Formula; Case; Method; Remark; ¹⁷O C_Q [MHz]
a-InGaZnO4 model prepared by cooling at 270 K/ps; "O atom (bonded to 1 In, 1 Ga and 2 Zn; 3.85 Å from the defect) at an O vacancy holding one H (charge +1; as H on metal; the missing O was bonded to 1 In, 1 Ga and 2 Zn; nearest metals Ga at 1.9 Å, In at 2.2 Å, Zn at 2.3 Å, Zn at 2.5 Å and Zn at 3.6 Å)"; HSE06 on r2SCAN geometries; "such values missed their lab check; a learned potential made the glass; includes a lasting rearrangement of the glass"; -2.69